First-principles data

Compound	Symmetry	Case	Method	Nearest-neighbor As-S distance (charge state +5) [Å]	Nearest-neighbor As-S distance (charge state +3) [Å]	Nearest-neighbor As-S distance (charge state +1) [Å]	Nearest-neighbor As-S distance (charge state -1) [Å]	Nearest-neighbor As-S distance (charge state -3) [Å]
stibnite Sb2S3	Pnma	interstitial As	r²SCAN+rVV10	2.17	2.19	2.23	2.18	2.25